DFT results

- interstitial O near the interface of SiO2 on Si3N4, 0.5 Å into the amorphous Si3N4 from interface 1, bonded to 2 Si at charge +1, bonded to 2 Si at charge -2: TASK (remark: one site in one model; one charge is only metastable; the glass itself may hold the carrier; the same calculation in HSE06 missed its lab check) (+1/0) charge transition level above the VBM of amorphous Si3N4 -0.23 eV
- N vacancy in the near-interface region of Si3N4 on polar-face Al0.25Ga0.75N, 1.2 Å into the amorphous Si3N4 from interface 1, the metal face, (0001), of Al0.25Ga0.75N against Si3N4, at a site bonded to 1 Ga + 2 Si: DFT-HSE06 (remark: one site in one model; the glass itself may hold the carrier; this method missed its lab check) (0/-1) charge transition level above the VBM of amorphous Si3N4 2.46 eV, CTL (0/-1) depth below the a-Si3N4 CBM 1.98 eV
- nitrogen vacancy near the a-Al2O3/a-Si3N4 interface, 0.2 Å into the amorphous Si3N4 from interface 2, at a site bonded to 2 Al + 2 Si: DFT-HSE06 (remark: one site in one model; this method missed its lab check) (0/-1) charge transition level above the VBM of amorphous Si3N4 2.22 eV, CTL (0/-1) depth below the a-Si3N4 CBM 2.22 eV, (0/-1) charge transition level above the VBM of amorphous Al2O3 4.36 eV, CTL (0/-1) depth below the a-Al2O3 CBM 1.08 eV
- interstitial H near the interface of Si3N4 on Si(001), 4.3 Å into the amorphous Si3N4 from interface 2, bonded to 1 N at charge +1, bonded to 1 Si at charge -1: DFT-HSE06 (remark: one site in one model; one charge is only metastable; this method missed its lab check) (0/-1) charge transition level above the VBM of amorphous Si3N4 0.84 eV, CTL (0/-1) depth below the a-Si3N4 CBM 3.61 eV